DFT-LDA gives layered hexagonal GaN co-doped with 16.7 cat% Mg and 16.7 cat% Zr, held flat (clamped to the wurtzite phase's (0001) plane at +2% biaxial strain, one quasi-random Ga32Mg8Zr8N48 cell) (remark: not checked against measurements) an energy relative to the wurtzite film of 229.1 meV per formula unit.